Computed values

compound & symmetry & system & functional & surface energy γ [J/m^2] \\
\hline
CsCu2Sc3Te6 & C2/m & (20-1) surface, ending in half a plane of Cs over Te & r2SCAN+rVV10 & 0.37 \\
TaAlSr$_{4}$O$_{8}$ & Cmmm & (010) surface plane, Sr$_{2}$O$_{2}$ termination above AlTaO$_{4}$ & r²SCAN & 0.79 \\